crystal	space group	case	functional	surface energy σ [J/m^2]
BaPd2Sb2	No. 129	(100) surface plane, 4.7 Å film	DFT-r2SCAN	0.62